{"formula": "AgSbO3", "sg": "#12", "case": "neutral H interstitial (H_i), calculated in a cell of 30 atoms", "xc": "PBEsol", "computed energy gap between occupied and unoccupied states [eV]": 0.000}